Within r2SCAN+rVV10, a free-standing wurtzite (P6_3mc) ZnO(0001) slab with 7 cation layers (2×2 cell, 2 OH⁻ on the positive face and 2 H⁺ on the negative face, 1 Mg substituting Zn per 36 Å² cell, dopants in the outermost cation layer of the negative face) (remark: not checked against measurements; sensitive to the arrangement of H) is found to have a vacuum-level offset of the doped film minus that of the undoped film (positively polarized surface relative to negatively polarized surface) of 0.09 eV. Within r2SCAN+rVV10, a free-standing (111) film of 6 cation layers cut from polar orthorhombic (Pca21) HfO2 (polar axis c, with 1 × (OH⁻ added on the positive face and H⁺ added on the negative face), doped with 1 Ti for Hf per 45 Å² cell, dopants in the outermost cation layer at the polarization's negative face) (remark: not checked against measurements; sensitive to the arrangement of H) is found to have a vacuum-level offset of the doped film minus that of the undoped film (positively polarized surface relative to negatively polarized surface) of -0.11 eV. a freestanding ZrO₂ membrane with (101) faces and 6 cation layers, derived from the tetragonal P42/nmc polymorph (indexed on a 3.6 × 3.6 × 5.2 Å cell, with 2 H2O taken up on each face, doped with 2 Y for Zr and 1 O vacancy per 45 Å² cell, dopants in the second cation layer) was studied in r2SCAN+rVV10 (remark: not checked against measurements; includes a lasting rearrangement of the host; sensitive to the arrangement of H), where its change in the vacuum level difference across the slab relative to the undoped slab (surface closer to the dopants minus surface farther away) equals -0.76 eV. an M-phase (P21/c) Hf₀.₅Zr₀.₅O₂ (001) film with 6 layers of metal ions and vacuum on both sides (planes alternating Hf and Zr, 2×1 in-plane supercell, unpassivated, 2 Y substituting Hf plus 1 O vacancy per 53 Å² surface cell, dopants mid-film) was studied in r2SCAN on r2SCAN+rVV10 geometries (remark: not checked against measurements; its sign can depend on which middle layer the dopants took), where its Δ(ΔE_vac) on doping (higher minus lower vacuum-level face of the undoped film) equals 0.14 eV. Within r2SCAN on r2SCAN+rVV10 geometries, a free-standing (101) film of 6 cation layers cut from tetragonal (P42/nmc) Hf0.5Zr0.5O2 (indexed on a 3.6 × 3.6 × 5.2 Å cell, Hf and Zr in alternate planes, 1×2 cell, bare, doped with 2 La for Hf and 1 O vacancy per 90 Å² cell, dopants in the middle layers) (remark: not checked against measurements; the doped film is only metastable; its sign can depend on which middle layer the dopants took) is found to have a Δ(ΔE_vac) on doping (higher minus lower vacuum-level face of the undoped film) of 0.00 eV. Within r2SCAN+rVV10, a free-standing (0001) film of 7 cation layers cut from wurtzite (P63mc) GaN (2×2 cell, with 3 × (OH⁻ added on the positive face and H⁺ added on the negative face), doped with 1 Al for Ga per 35 Å² cell, dopants in the middle layers) (remark: not checked against measurements; sensitive to the arrangement of H; its sign can depend on which middle layer the dopants took) is found to have a vacuum-level offset of the doped film minus that of the undoped film (positively polarized surface relative to negatively polarized surface) of 0.05 eV. a freestanding Hf₀.₅Zr₀.₅O₂ membrane with (001) faces and 6 cation layers, derived from the polar oIII polymorph (Pca2_1) (polar axis c, Hf and Zr in alternate planes, 1×2 cell, with 2 × (OH⁻ added on the positive face and H⁺ added on the negative face), doped with 1 Ce for Hf per 53 Å² cell, dopants in the outermost cation layer at the polarization's negative face) was studied in PBEsol on r2SCAN+rVV10 geometries (remark: not checked against measurements; sensitive to the arrangement of H), where its vacuum-level offset of the doped film minus that of the undoped film (positively polarized surface relative to negatively polarized surface) equals -0.52 eV. Within r2SCAN+rVV10, a freestanding ZrO₂ membrane with (001) faces and 6 cation layers, derived from the polar oIII polymorph (Pca2_1) (polar axis c, 1×2 cell, with 2 × (OH⁻ added on the positive face and H⁺ added on the negative face), doped with 1 N for O and 1 F for O per 53 Å² cell, dopants in the middle layers) (remark: not checked against measurements; sensitive to the arrangement of H; its sign can depend on which middle layer the dopants took) is found to have a vacuum-level offset of the doped film minus that of the undoped film (positively polarized surface relative to negatively polarized surface) of -0.13 eV. a free-standing (001) film of 6 cation layers cut from polar orthorhombic (Pca21) Hf0.5Zr0.5O2 (polar axis c, Hf and Zr in alternate planes, 1×2 cell, with 2 × (OH⁻ added on the positive face and H⁺ added on the negative face), doped with 2 Ga for Hf and 1 O vacancy per 53 Å² cell, dopants in the outermost cation layer at the polarization's positive face) was studied in LDA on r2SCAN+rVV10 geometries (remark: not checked against measurements; sensitive to the arrangement of H), where its vacuum-level offset of the doped film minus that of the undoped film (positively polarized surface relative to negatively polarized surface) equals 0.04 eV. a freestanding Hf₀.₅Zr₀.₅O₂ membrane with (001) faces and 6 cation layers, derived from the polar oIII polymorph (Pca2_1) (polar axis ∥ c, Hf–Zr alternating planes, 1×2 cell, 2(OH⁻ on +P face + H⁺ on −P face), 2 Lu on Hf and 1 V_O per 53 Å² cell, dopants at the −P surface, in its outermost cation layer) was studied in r2SCAN+rVV10 (remark: not checked against measurements; sensitive to the arrangement of H), where its vacuum-level offset of the doped film minus that of the undoped film (positively polarized surface relative to negatively polarized surface) equals 0.05 eV. Within PBEsol on r2SCAN+rVV10 geometries, a free-standing wurtzite (P6_3mc) GaN(0001) slab with 7 cation layers (2×2 supercell, 3 × (OH⁻ on the +P face, H⁺ on the −P face), 1 In_Ga per 35 Å² cell in the outermost +P cation layer) (remark: not checked against measurements; sensitive to the arrangement of H) is found to have a vacuum-level offset of the doped film minus that of the undoped film (positively polarized surface relative to negatively polarized surface) of 0.10 eV. a freestanding HfO₂ membrane with (111) faces and 6 cation layers, derived from the polar oIII polymorph (Pca2_1) (polar axis c, with 1 × (OH⁻ added on the positive face and H⁺ added on the negative face), doped with 2 N for O and 1 O vacancy per 45 Å² cell, dopants in the outermost cation layer at the polarization's negative face) was studied in r2SCAN+rVV10 (remark: not checked against measurements; includes a lasting rearrangement of the host; sensitive to the arrangement of H), where its vacuum-level offset of the doped film minus that of the undoped film (positively polarized surface relative to negatively polarized surface) equals -0.33 eV. a freestanding ZrO₂ membrane with (001) faces and 6 cation layers, derived from the polar oIII polymorph (Pca2_1) (Hf-doped in the outermost cation plane of the negative polar face, 1 Zr replaced per 1×2 cell of 53 Å², 2 H⁺ per cell added to that face and 2 OH⁻ to the positive face, polar axis c) was studied in r2SCAN+rVV10 (remark: not checked against measurements; sensitive to the arrangement of H), where its vacuum-level offset of the doped film minus that of the undoped film (positively polarized surface relative to negatively polarized surface) equals -0.01 eV. Within LDA on r2SCAN+rVV10 geometries, a freestanding HfO₂ membrane with (111) faces and 6 cation layers, derived from the polar oIII polymorph (Pca2_1) (polar axis ∥ c, per 1×2 cell of 90 Å²: 2 OH⁻ on the positive face, 2 H⁺ on the negative face, 2 La-for-Hf substitutions, 1 O vacancy, with La in the surface cation layer at the negative end of the polarization) (remark: not checked against measurements; includes a lasting rearrangement of the host; sensitive to the arrangement of H) is found to have a vacuum-level offset of the doped film minus that of the undoped film (positively polarized surface relative to negatively polarized surface) of 0.59 eV. a freestanding ZrO₂ membrane with (001) faces and 6 cation layers, derived from the polar oIII polymorph (Pca2_1) (polar along c, 1×2 in-plane supercell, 2 ion pairs adsorbed (OH⁻ on the positive side, H⁺ on the negative side), 2 substitutional gadolinium on zirconium sites and 1 oxygen vacancy per 53 Å² supercell, dopants in the cation plane nearest the positive polar surface) was studied in r2SCAN on r2SCAN+rVV10 geometries (remark: not checked against measurements; includes a lasting rearrangement of the host; sensitive to the arrangement of H), where its vacuum-level offset of the doped film minus that of the undoped film (positively polarized surface relative to negatively polarized surface) equals 0.10 eV. a free-standing (001) film of 6 cation layers cut from polar orthorhombic (Pca21) Hf0.5Zr0.5O2 (polar axis c, Hf and Zr in alternate planes, 1×2 cell, with 2 × (OH⁻ added on the positive face and H⁺ added on the negative face), doped with 2 Dy for Hf and 1 O vacancy per 53 Å² cell, dopants in the middle layers) was studied in r2SCAN+rVV10 (remark: not checked against measurements; includes the doped film's leaving its phase; includes a move of the O vacancy to the surface; sensitive to the arrangement of H; its sign can depend on which middle layer the dopants took), where its vacuum-level offset of the doped film minus that of the undoped film (positively polarized surface relative to negatively polarized surface) equals -2.89 eV. a freestanding ZrO₂ membrane with (001) faces and 6 cation layers, derived from the polar oIII polymorph (Pca2_1) (polar axis ∥ c, per 1×2 cell of 53 Å²: 2 OH⁻ on the positive face, 2 H⁺ on the negative face, 2 La-for-Zr substitutions, 1 O vacancy, with La in the surface cation layer at the negative end of the polarization) was studied in r2SCAN on r2SCAN+rVV10 geometries (remark: not checked against measurements; sensitive to the arrangement of H), where its vacuum-level offset of the doped film minus that of the undoped film (positively polarized surface relative to negatively polarized surface) equals 0.46 eV. Within r2SCAN+rVV10, a free-standing (-111) film of 6 cation layers cut from monoclinic (P21/c) HfO2 (with 2 H2O taken up on each face, doped with 1 Al for Hf and 1 interstitial H per 44 Å² cell, dopants in the second cation layer) (remark: not checked against measurements; sensitive to the arrangement of H) is found to have a change in the vacuum level difference across the slab relative to the undoped slab (surface closer to the dopants minus surface farther away) of -0.13 eV. Within PBEsol on r2SCAN+rVV10 geometries, a freestanding Hf₀.₅Zr₀.₅O₂ membrane with (111) faces and 6 cation layers, derived from the polar oIII polymorph (Pca2_1) (polar axis c, Hf and Zr in alternate planes, with 1 × (OH⁻ added on the positive face and H⁺ added on the negative face), doped with 2 Gd for Hf and 1 O vacancy per 45 Å² cell, dopants in the outermost cation layer at the polarization's negative face) (remark: not checked against measurements; includes a lasting rearrangement of the host; sensitive to the arrangement of H) is found to have a vacuum-level offset of the doped film minus that of the undoped film (positively polarized surface relative to negatively polarized surface) of 0.71 eV. Within LDA on r2SCAN+rVV10 geometries, a free-standing wurtzite (P6_3mc) AlN(0001) slab with 7 cation layers (2×2 supercell, 3 × (OH⁻ on the +P face, H⁺ on the −P face), 1 Lu_Al per 33 Å² cell in the outermost +P cation layer) (remark: not checked against measurements; includes a lasting rearrangement of the host; sensitive to the arrangement of H) is found to have a vacuum-level offset of the doped film minus that of the undoped film (positively polarized surface relative to negatively polarized surface) of -0.19 eV. a free-standing (0001) film of 7 cation layers cut from wurtzite (P63mc) ZnO (2×2 cell, with 2 × (OH⁻ added on the positive face and H⁺ added on the negative face), doped with 2 N for O and 1 O vacancy per 36 Å² cell, dopants in the outermost cation layer at the polarization's positive face) was studied in r2SCAN on r2SCAN+rVV10 geometries (remark: not checked against measurements; sensitive to the arrangement of H), where its vacuum-level offset of the doped film minus that of the undoped film (positively polarized surface relative to negatively polarized surface) equals 0.61 eV. a free-standing (101) film of 6 cation layers cut from tetragonal (P42/nmc) ZrO2 (indexed on a 3.6 × 3.6 × 5.2 Å cell, with 2 H2O taken up on each face, doped with 1 Al for Zr and 1 interstitial H per 45 Å² cell, dopants in the second cation layer) was studied in PBEsol on r2SCAN+rVV10 geometries (remark: not checked against measurements; sensitive to the arrangement of H), where its change in the vacuum level difference across the slab relative to the undoped slab (surface closer to the dopants minus surface farther away) equals -0.10 eV.